{"compound": "Y6AlGaC2", "space_group": "Fm-3m", "system": "neutral Ga-on-Y antisite, 30-atom cell", "method": "r²SCAN", "mean outward relaxation of the nearest neighbours around the defect [Å]": -0.168, "largest host-atom relaxation distance [Å]": 0.168}